Calculated properties

At the B2GP-PLYP-D3(BJ)//ωB97X-D3(BJ) level, the gas-phase ion-pair formation e⁻ + Ru(CO)2(tBu-dad) → Ru(CO)(tBu-dad)⁻ + CO⁺ + e⁻ (tBu-dad: 1,4-di-tert-butyl-1,4-diazabutadiene) (remark: not checked against measurements; a ground state's spin is unsure) shows a thermochemical reaction threshold ΔE(0 K) of 15.02 eV.

According to CCSD(T)//ωB97X-D3(BJ), the gas-phase ion-pair formation e⁻ + Si(nPr)(OMe)3 → Si(OMe)3⁻ + nPr⁺ (rearranged) + e⁻ (remark: not checked against measurements) has a thermochemical reaction threshold ΔE(0 K) of 9.88 eV.

At the r2SCAN-D4//ωB97X-D3(BJ) level, the gas-phase dissociative ionization e⁻ + BMe3(SMe2) → BMe2(SMe2) + CH3⁺ + 2 e⁻ (remark: not checked against measurements) shows a thermochemical reaction threshold ΔE(0 K) of 13.50 eV.

According to r2SCAN-D4//ωB97X-D3(BJ), the gas-phase dissociative ionization e⁻ + NbF4(NHtBu) → NbF4⁺ + NHtBu + 2 e⁻ (remark: not checked against measurements) has a thermochemical reaction threshold ΔE(0 K) of 11.32 eV.

At the CCSD(T)//ωB97X-D3(BJ) level, the gas-phase dissociative electron attachment e⁻ + TiH(NHMe)3 → TiH(NHMe)2 + NHMe⁻ (remark: not checked against measurements) shows a thermochemical reaction threshold ΔE(0 K) of 3.46 eV.

At the CCSD(T)//ωB97X-D3(BJ) level, the gas-phase ion-pair formation e⁻ + Si(tBu)Cl3 → Si(tBu)Cl2⁺ + Cl⁻ + e⁻ (remark: not checked against measurements) shows a thermochemical reaction threshold ΔE(0 K) of 8.31 eV.

According to CCSD(T)//ωB97X-D3(BJ), the process CHF$_{2}$CF$_{2}$CHF$_{2}$(g) + e⁻ → CHF$_{2}$CFCHF$_{2}$(g) + F⁺(g) + 2e⁻ (parent molecule: 1,1,2,2,3,3-hexafluoropropane) has a thermochemical reaction threshold ΔE(0 K) of 22.38 eV.

At the CCSD(T)//ωB97X-D3(BJ) level, the gas-phase ion-pair formation e⁻ + Sc(iPr)Cl2 → Sc(iPr)Cl⁺ + Cl⁻ + e⁻ (remark: not checked against measurements) shows a thermochemical reaction threshold ΔE(0 K) of 7.74 eV.

At the CCSD(T)//ωB97X-D3(BJ) level, gas-phase SnCl$_{3}$⁺ production via e⁻ + SnCl$_{3}$(O$_{2}$CH) → SnCl$_{3}$⁺ + O$_{2}$CH + 2e⁻ (remark: not checked against measurements) shows a thermochemical reaction threshold ΔE(0 K) of 12.48 eV.

At the B2GP-PLYP-D3(BJ)//ωB97X-D3(BJ) level, the gas-phase dissociative ionization e⁻ + CrO2(NMe2)2 → CrO2(NMe2)⁺ + NMe2 + 2 e⁻ (remark: not checked against measurements; the double hybrid and the other functionals disagree) shows a thermochemical reaction threshold ΔE(0 K) of 14.67 eV.

At the CCSD(T)//ωB97X-D3(BJ) level, the gas-phase dissociative ionization e⁻ + BPhCl2 → BPhCl + Cl⁺ + 2 e⁻ (remark: not checked against measurements) shows a thermochemical reaction threshold ΔE(0 K) of 18.11 eV.

According to r2SCAN-D4//ωB97X-D3(BJ), the gas-phase dissociative electron attachment e⁻ + MnCp(CO)2(OH2) → Mn(CO)2(OH2) + Cp⁻ (remark: not checked against measurements; the double hybrid and the other functionals disagree) has a thermochemical reaction threshold ΔE(0 K) of 2.37 eV.